amorphous In2O3, O atom (bonded to 4 In; 3.32 Å from the defect) at interstitial H (charge -1; as a hydroxyl; nearest metals In at 2.5 Å, In at 2.6 Å, In at 2.8 Å, In at 2.8 Å and In at 3.0 Å) / DFT-r2SCAN (remark: not checked against measurements; a learned potential made the glass; it may ionize in a larger cell; metals trap two of the electrons, and in HSE06 such forms are almost never as stable as charge +1; includes a lasting rearrangement of the glass; without the cell's charged background, about 0.2 eV higher per unit of positive charge; with the core hole its sign may differ) / initial-state O 1s binding-energy shift (relative to its element's mean in the defect-free film): -0.05 eV / initial-state O 1s binding-energy shift (relative to the same atom without the defect): 0.04 eV